Computed values

Q: What does HSE06-D3(BJ)//r2SCAN+rVV10 give for bis(ethylbenzene)molybdenum adsorbed on dried amorphous SiO2 surface exposing strained Si sites (free OH density 1.4 nm⁻²) (1.45 nm² cell) (remark: not checked against measurements; one patch of a glass that a learned potential made; the slab has a lower form)?
A: The energy change on adsorption of the intact molecule (negative if bound) is -1.13 eV.

Task: estimate the optB88-vdW//r2SCAN+rVV10 result for MoO2Cl2 adsorbed on a full inhibitor layer of (dimethylamino)trimethylsilane (bound by SiMe3(NMe2) → SiC5H14N* + H*; 2.7 per nm²), less one molecule per cell, on bare CoSi2(111), ending in a Si-Co-Si trilayer (1.10 nm² cell) (remark: not checked against measurements).
Answer: energy change on adsorption of the intact molecule (negative if bound) -2.37 eV

Q: What does r2SCAN+rVV10 give for HfCl4 adsorbed on a full inhibitor layer of butyltrihydroxysilane (bound by Si(nBu)(OH)3 + OH* → SiC4H11O3* + H2O; 4.2 per nm²), less one molecule per cell, on a-HfO2 slab with 6.7 surface OH per nm² (1.19 nm² cell) (remark: not checked against measurements; one patch of a glass that a learned potential made; the reference layer relaxed to a lower form)?
A: The energy change on adsorption of the intact molecule (negative if bound) is -1.60 eV.

Task: estimate the optB88-vdW//r2SCAN+rVV10 result for the reaction RuO4 → RuO3* + O* on bare TiC(100) (1.21 nm² cell) (remark: r2SCAN+rVV10 missed its lab check on barriers; a structure isn't fully relaxed; its electronic state is in doubt).
Answer: activation energy Ea referenced to the adsorbed state 1.09 eV and ETS relative to the separated reactants -3.04 eV

Q: What does r2SCAN+rVV10 give for the reaction Hf(NMe2)4 → C8H23HfN4* + H* (by C-H scission; Hf(NMe2)4 = tetrakis(dimethylamido)hafnium) at a full inhibitor layer of acetone (bound by acetone → C3H5O* + ½ H2; 4.7 per nm²) on clean W(110) (1.48 nm² cell) (remark: an unconfirmed saddle)?
A: The transition-state C–H distance (reacting atoms) is 1.80 Å, the transition-state H–W distance (reacting atoms) is 2.04 Å and the transition-state C–W distance (reacting atoms) is 3.70 Å.

Q: What does transition-state theory on r2SCAN+rVV10 give for the reaction [C2H5O]* + MoO2Cl2 → Cl* + [C2H5O]MoO2Cl at a full inhibitor layer of ethanol (bound by EtOH + OH* → C2H5O* + H2O; 3.4 per nm²) on a-MoO3 with 4.1 OH/nm² (Mo native oxide model) (1.46 nm² cell, gas at 10 Pa) (remark: not checked against measurements; a structure isn't fully relaxed; from a constrained structure, not a true saddle; one patch of a glass that a learned potential made; with estimated vibrations)?
A: The log10 of the net rate per site in s⁻¹ at 250 °C, for this reaction in the absence of competing ones is 2.6, the log10 of the net rate per site in s⁻¹ at 400 °C, for this reaction in the absence of competing ones is 1.8 and the log10 of the net rate per site in s⁻¹ at 550 °C, for this reaction in the absence of competing ones is 1.3.

Q: What does transition-state theory on optB88-vdW//r2SCAN+rVV10 give for the reaction [C4H7O]* + MoO2Cl2 → Cl* + [C4H7O]MoO2Cl* at a full inhibitor layer of butanal (bound by butanal → C4H7O* + ½ H2; 5.6 per nm²) on pristine TiN(100) (1.78 nm² cell, gas at 10 Pa) (remark: not checked against measurements; from a constrained structure, not a true saddle; the top may be a constrained point on the way into the layer; with estimated vibrations)?
A: The common logarithm of the rate coefficient for the reverse process (per second) at 400 °C is -0.9 and the lg of the reactive collision probability at the surface at 400 °C is -9.6.

Q: What does rev-vdW-DF2//r2SCAN+rVV10 give for the reaction N-H* + Hf(MeCp)2Me(OMe) → N-Hf(MeCp)2(OMe)* + CH4 (Hf(MeCp)2Me(OMe) = methoxo(methyl)bis(methylcyclopentadienyl)hafnium) on Si(100)(2×1) saturated with one NH2/H pair per dimer (all NH2 on one side of the row) (1.18 nm² cell) (remark: r2SCAN+rVV10 missed its lab check on barriers)?
A: The ETS relative to the separated reactants is 0.34 eV.

Q: What does HSE06-D3(BJ)//r2SCAN+rVV10 give for the reaction PH2(tBu) → PH(tBu)* + H* (PH2(tBu) = (tert-butyl)phosphine) on Cl-terminated Si0.5Ge0.5(100)-(2×1) (one Cl per dimer atom) (1.22 nm² cell) (remark: r2SCAN+rVV10 missed its lab check on barriers; one random arrangement of the alloy)?
A: The ETS relative to the separated reactants is 0.67 eV.

Task: estimate the optB88-vdW//r2SCAN+rVV10 result for the reaction [C5H6O2]H* + CoCp2 → [C5H6O2]Co(C5H5)* + CpH (CoCp2 = bis(cyclopentadienyl)cobalt) at a full inhibitor layer of acetylacetone (enol) (bound by Hacac → C5H7O2* + ½ H2; 2.5 per nm²), less one molecule per cell, on bare Ru(0001) (1.57 nm² cell) (remark: not checked against measurements; a structure isn't fully relaxed; from a constrained structure, not a true saddle).
Answer: ETS relative to the separated reactants 1.63 eV and activation energy Ea referenced to the adsorbed state 2.89 eV

Task: estimate the transition-state theory on r2SCAN+rVV10 result for MoO2Cl2 adsorbed on a full inhibitor layer of CF3C2H4SH (bound by CF3C2H4SH → C3H4SF3* + ½ H2; 5.9 per nm²), less one molecule per cell, on clean Mo(110) (1.54 nm² cell, gas at 10 Pa) (remark: not checked against measurements; it binds more strongly between the inhibitors; the reference layer relaxed to a lower form; with estimated vibrations).
Answer: log10 of the fractional coverage of physisorbed or chemisorbed intact molecules in equilibrium with the gas at 400 °C, not counting reactions -9.9

Q: What does rev-vdW-DF2//r2SCAN+rVV10 give for the reaction [C6H6N]* + Ru(EtCp)2 → EtCp* + [C6H6N]Ru(EtCp) (Ru(EtCp)2 = bis(ethylcyclopentadienyl)ruthenium) at a full inhibitor layer of aniline (bound by aniline + OH* → C6H6N* + H2O; 3.3 per nm²) on hydroxylated h-La2O3(0001) with 10.0 OH nm⁻² (1.20 nm² cell) (remark: not checked against measurements; from a constrained structure, not a true saddle; the slab has a lower form; the surface has many forms, and lower ones may exist)?
A: The ETS relative to the separated reactants is 4.98 eV and the activation energy Ea referenced to the adsorbed state is 5.67 eV.